Q: What does r²SCAN+rVV10 shifted to the HSE06 gap give for C32H26CuN8O10 in P-1?
A: The refractive index in the long-wavelength limit is 1.73, the high-frequency dielectric constant is 3.00, the RI at 589 nm is 1.77, the static electronic birefringence is 0.322, the birefringence (λ = 589 nm) is 0.361 and the Abbe number is 25.

Task: estimate the r²SCAN shifted to the HSE06 gap result for K2LaPuO4 in P2/m.
Answer: refractive index in the long-wavelength limit 1.91, high-frequency dielectric constant 3.65, RI at 589 nm 1.98, static electronic birefringence 0.153, birefringence (λ = 589 nm) 0.193 and direct absorption onset at α = 1 μm⁻¹ 2.94 eV

Task: estimate the r²SCAN+rVV10 shifted to the HSE06 gap result for C30H22N2 in P-1.
Answer: refractive index in the long-wavelength limit 1.97, high-frequency dielectric constant 3.87, RI at 589 nm 2.13, static electronic birefringence 0.515, birefringence (λ = 589 nm) 0.797 and direct absorption onset at α = 1 μm⁻¹ 2.90 eV

Task: estimate the r²SCAN shifted to the HSE06 gap result for Na2CaMgF6 in P2_1/c.
Answer: refractive index in the long-wavelength limit 1.38, high-frequency dielectric constant 1.90, RI at 589 nm 1.38, static electronic birefringence 0.003, birefringence (λ = 589 nm) 0.003 and Abbe number 110

Q: What does r²SCAN shifted to the HSE06 gap give for MgB12C2 in Imma?
A: The refractive index in the long-wavelength limit is 2.71, the high-frequency dielectric constant is 7.36, the RI at 589 nm is 2.82, the static electronic birefringence is 0.069, the birefringence (λ = 589 nm) is 0.085 and the Abbe number is 22.

Experimentally, MgSe (phase not stated) has a refractive index of 2.44 (at 589 nm). Experimentally, MgSe (rock-salt, Fm-3m) has an electronic permittivity of 5.95.
Task: estimate the r²SCAN+rVV10 shifted to the HSE06 gap result for MgSe in Pmmn.
Answer: refractive index in the long-wavelength limit 2.04, high-frequency dielectric constant 4.17, RI at 589 nm 2.12, static electronic birefringence 0.050, birefringence (λ = 589 nm) 0.057 and Abbe number 18

Task: estimate the r²SCAN+rVV10 shifted to the HSE06 gap result for Y2Te5O13 in P-1.
Answer: refractive index in the long-wavelength limit 2.07, high-frequency dielectric constant 4.30, RI at 589 nm 2.13, static electronic birefringence 0.064, birefringence (λ = 589 nm) 0.073 and Abbe number 25

Q: What does r²SCAN+rVV10 shifted to the HSE06 gap give for C14H15N5O6 in Pc?
A: The refractive index in the long-wavelength limit is 1.86, the high-frequency dielectric constant is 3.45, the RI at 589 nm is 2.06, the static electronic birefringence is 0.663, the birefringence (λ = 589 nm) is 1.084 and the direct absorption onset at α = 1 μm⁻¹ is 2.61 eV.

Task: estimate the r²SCAN shifted to the HSE06 gap result for Pm6ZnSi2S14 in P3.
Answer: refractive index in the long-wavelength limit 2.53, high-frequency dielectric constant 6.41, RI at 589 nm 2.68, static electronic birefringence 0.014, birefringence (λ = 589 nm) 0.020 and Abbe number 14

Q: What does r²SCAN shifted to the HSE06 gap give for CaY2RhO6 in P2_1/c?
A: The refractive index in the long-wavelength limit is 2.36, the high-frequency dielectric constant is 5.59, the RI at 589 nm is 1.70, the static electronic birefringence is 0.255, the birefringence (λ = 589 nm) is 0.626 and the direct absorption onset at α = 1 μm⁻¹ is 1.71 eV.

Q: What does r²SCAN+rVV10 shifted to the HSE06 gap give for RbK3Au2Sb2 in Pm?
A: The refractive index in the long-wavelength limit is 2.73, the high-frequency dielectric constant is 7.46, the RI at 589 nm is 3.51, the static electronic birefringence is 0.619, the birefringence (λ = 589 nm) is 1.220 and the direct absorption onset at α = 1 μm⁻¹ is 1.90 eV.

Task: estimate the r²SCAN+rVV10 shifted to the HSE06 gap result for Rb6IBr5 in C2/m.
Answer: refractive index in the long-wavelength limit 1.62, high-frequency dielectric constant 2.63, RI at 589 nm 1.65, static electronic birefringence 0.000, birefringence (λ = 589 nm) 0.000 and Abbe number 35

Task: estimate the r²SCAN+rVV10 shifted to the HSE06 gap result for NpSb2O6 in C2/m.
Answer: refractive index in the long-wavelength limit 2.26, high-frequency dielectric constant 5.10, RI at 589 nm 2.41, static electronic birefringence 0.163, birefringence (λ = 589 nm) 0.213 and direct absorption onset at α = 1 μm⁻¹ 2.51 eV

Task: estimate the r²SCAN+rVV10 shifted to the HSE06 gap result for SrTeSe2 in Pm.
Answer: refractive index in the long-wavelength limit 3.35, high-frequency dielectric constant 11.2, RI at 589 nm 3.85, static electronic birefringence 1.221, birefringence (λ = 589 nm) 2.287 and direct absorption onset at α = 1 μm⁻¹ 1.15 eV

Task: estimate the r²SCAN shifted to the HSE06 gap result for Sr6Lu2Al4O15 in C2.
Answer: refractive index in the long-wavelength limit 1.78, high-frequency dielectric constant 3.17, RI at 589 nm 1.80, static electronic birefringence 0.020, birefringence (λ = 589 nm) 0.020 and Abbe number 50

Task: estimate the r²SCAN shifted to the HSE06 gap result for Rb3YPu2O9 in P3m1.
Answer: refractive index in the long-wavelength limit 2.16, high-frequency dielectric constant 4.66, RI at 589 nm 2.29, static electronic birefringence 0.017, birefringence (λ = 589 nm) 0.027 and direct absorption onset at α = 1 μm⁻¹ 2.81 eV

Task: estimate the r²SCAN shifted to the HSE06 gap result for Na2Ti9O19 in C2/m.
Answer: refractive index in the long-wavelength limit 2.19, high-frequency dielectric constant 4.80, RI at 589 nm 2.27, static electronic birefringence 0.061, birefringence (λ = 589 nm) 0.069 and Abbe number 21

Task: estimate the r²SCAN shifted to the HSE06 gap result for Sc2Se3 in R-3c.
Answer: refractive index in the long-wavelength limit 2.83, high-frequency dielectric constant 8.02, RI at 589 nm 3.33, static electronic birefringence 0.034, birefringence (λ = 589 nm) 0.185 and direct absorption onset at α = 1 μm⁻¹ 2.20 eV

Task: estimate the r²SCAN+rVV10 shifted to the HSE06 gap result for K2NaInCl4 in P2/m.
Answer: refractive index in the long-wavelength limit 1.75, high-frequency dielectric constant 3.05, RI at 589 nm 1.80, static electronic birefringence 0.009, birefringence (λ = 589 nm) 0.005 and Abbe number 21

Q: What does r²SCAN shifted to the HSE06 gap give for LiSiB6 in Cmce?
A: The refractive index in the long-wavelength limit is 2.79, the high-frequency dielectric constant is 7.77, the RI at 589 nm is 2.95, the static electronic birefringence is 0.019, the birefringence (λ = 589 nm) is 0.054 and the direct absorption onset at α = 1 μm⁻¹ is 2.90 eV.

Q: What does r²SCAN+U shifted to the HSE06 gap give for NiTh(PO4)2 in P-3m1?
A: The refractive index in the long-wavelength limit is 1.76, the high-frequency dielectric constant is 3.08, the RI at 589 nm is 1.78, the static electronic birefringence is 0.020, the birefringence (λ = 589 nm) is 0.020 and the Abbe number is 55.

Q: What does r²SCAN+rVV10 shifted to the HSE06 gap give for Bi2HfS5 in Cmcm?
A: The refractive index in the long-wavelength limit is 3.05, the high-frequency dielectric constant is 9.29, the RI at 589 nm is 3.70, the static electronic birefringence is 0.201, the birefringence (λ = 589 nm) is 0.564 and the direct absorption onset at α = 1 μm⁻¹ is 2.23 eV.

Q: What does r²SCAN+rVV10 shifted to the HSE06 gap give for C15H10Cl3NO2 in P-1?
A: The refractive index in the long-wavelength limit is 1.84, the high-frequency dielectric constant is 3.39, the RI at 589 nm is 1.91, the static electronic birefringence is 0.304, the birefringence (λ = 589 nm) is 0.366 and the Abbe number is 16.

Task: estimate the r²SCAN shifted to the HSE06 gap result for V2Te2O9 in P2_1/c.
Answer: refractive index in the long-wavelength limit 2.24, high-frequency dielectric constant 5.03, RI at 589 nm 2.35, static electronic birefringence 0.144, birefringence (λ = 589 nm) 0.164 and Abbe number 15